Crystal; Symmetry; System; Functional; Remark; Result
CH3N(CH)CH2 adsorbed on Al-terminated RuAl(100); -; -; rev-vdW-DF2; -; "net charge of the adsorbed species by Bader analysis -2.06 e; ΔWF on adsorption, 1.07 nm² per adsorbate -0.06 eV; highest harmonic vibrational frequency of the adsorbate 3010 cm⁻¹"
N on O's site in amorphous In-Ga-Zn oxide (In:Ga:Zn = 5:1:3); -; at an O site originally bonded to Ga at 1.92 Å, Zn at 2.14 Å, In at 2.26 Å, In at 2.28 Å; HSE; "a learned potential made the glass; not checked against measurements, and a related check on crystals missed; a single hole may be bound too weakly; one site in one model"; effective correlation energy U -1.07 eV
ordered Hf0.5Zr0.5O2; Pc; interstitial H atom next to F substituting for O (H(i)–F(O)), polar orthorhombic phase, Hf and Zr in alternate (001) planes, charge -2, on the O site with 2 Zr at 2.04 to 2.16 Å and 1 Hf at 2.13 Å; r²SCAN; such values missed their lab check; "ΔE_B(O 1s) w.r.t. perfect bulk (initial-state approx., 1 atom, 2.2 Å from defect center) -0.41 eV; ΔE_B(O 1s) w.r.t. perfect bulk (initial-state approx., 1 atom, 2.5 Å from defect center) -0.04 eV; ΔE_B(O 1s) w.r.t. perfect bulk (initial-state approx., 1 atom, 2.6 Å from defect center) -0.35 eV; ΔE_B(O 1s) w.r.t. perfect bulk (initial-state approx., 1 atom, 2.8 Å from defect center) -0.17 eV; ΔE_B(O 1s) w.r.t. perfect bulk (initial-state approx., 1 atom, 2.9 Å from defect center) -0.29 eV; ΔE_B(O 1s) w.r.t. perfect bulk (initial-state approx., 1 atom, 3.0 Å from defect center) -0.35 eV"
the reaction CH3CHCHCH2* → CH2CHCHCH2* + H* on Ir(211); -; -; rev-vdW-DF2; not checked against measurements; reaction energy relative to isolated adsorbed species, without coadsorbate interactions -0.64 eV
Si-site Mo at the symmetric tilt grain boundary with (112) boundary plane and [1-10] tilt axis in C11b MoSi2; -; one antisite atom per 0.82 nm²; r²SCAN; "not checked against measurements; the antisite atom relaxes over 1 Å off that site"; solute segregation energy to the energetically preferred site from a substitutional site in bulk MoSi2 (negative if bound) -2.63 eV
reaction Rh(acac)3* + H* → Rh(acac)2* + Hacac* on Si-terminated MnP-type RhSi(011) (axes b < a < c); -; Hacac: acetylacetone (enol), acac: acetylacetonate; rev-vdW-DF2; "this method missed its lab check; the path may rise further; only an estimate, as no saddle converged"; energy barrier measured from the isolated adsorbed reactants 1.02 eV
HfCl4 adsorbed on Cl-terminated Ge(111), with one Cl on each top Ge atom; -; coverage 0.80 per nm², intact; HSE06-D3//r²SCAN+rVV10; not checked against measurements; ΔE_ads (negative means binding) -0.43 eV
the reaction SiI3OH* → SiI3* + OH* on Si-terminated Mo3Si(110); -; -; harmonic transition-state theory on rev-vdW-DF2; "this method missed its lab check on barriers; DFT didn't follow the whole path"; "log10 of the rate constant of the forward reaction in s⁻¹ at 200 °C 0.8; log10 of the rate constant of the forward reaction in s⁻¹ at 300 °C 2.9; log10 of the rate constant of the forward reaction in s⁻¹ at 400 °C 4.4; log10 of the reverse rate constant in s⁻¹ at 300 °C, per site at unit coverages 2.3; reactive sticking coefficient at 300 °C (log10) 0.0"